(110)-oriented AgIn₅ surface in P4/mmm, 6.9-Å-thick slab; rMS-RPBEl (remark: doubtful: it includes the strain energy of another functional's geometry); surface energy 0.37 J/m²
CoPdSb2 in P-3m1, neutral Pd vacancy, 36-atom cell, from the pure elements; PBEsol; defect formation energy 1.08 eV
YHfSb in P4/nmm, neutral H interstitial defect, simulation box of 24 atoms; MS-B86bl; density of states within about 0.4 eV of the Fermi level 0.708 states/eV per atom
Mg3CdZn3O7 in Cm; HISS; theoretical widest gap near the Fermi level 3.731 eV; theoretical gap between filled and empty levels 3.731 eV
(100)-oriented RhNiCu₂ surface in I-4m2, 5.5-Å-thick slab; PBEsol; surface energy 2.27 J/m²
Ti₄Ge₂SnPb in P2/m; HSE12; theoretical band gap 0.00 eV
Co2Si3 in P-3m1, (0001) surface, 4.6 Å film; LDA (remark: doubtful: it includes the strain energy of another functional's geometry); surface energy 1.76 J/m²
TaMoReSe₆, Br incorporated on the Se sublattice (next to 1 Mo and 2 Re) in a sheet, substituted fraction x = 1/18; MVS (remark: doubtful); ionization potential 4.93 eV
(100)-oriented Sr₂ZnWO₆ surface in I4/m, 5.5-Å-thick slab; r2SCAN+D3(BJ)-ATM; electron affinity 1.74 eV
D019 WIr₃; r²SCAN; density of states within about 0.4 eV of the Fermi level 0.527 states/eV per atom
(110)-oriented half-Heusler NiMnSb surface, 6.2-Å-thick slab; LDA; net moment 1.31 μB per atom
(100)-oriented Mg₃ZnO₄ surface in P4/nmm, 4.5-Å-thick slab; rVV10; electron affinity 4.03 eV
NaLi₃Ti₄Ir₄Sn₄ in P-43m; SCAN+rVV10; hole mass (harmonic mean over directions) 0.777 m_e; median energy of the optical transitions 3.356 eV
(100)-oriented BeCd₄Te₅ surface in Imm2, 8.9-Å-thick slab; mBEEF (remark: doubtful: it includes the strain energy of another functional's geometry); surface energy 0.20 J/m²
K₃PtH₅ in P4/mbm, Au incorporated on the Pt sublattice, substituted fraction x = 1/4; LDA (remark: doubtful: it includes the strain energy of another functional's geometry); substitution energy 2.33 eV
Hg₆As₃PCl₄ in P1; HSE06+D3; theoretical band gap 1.52 eV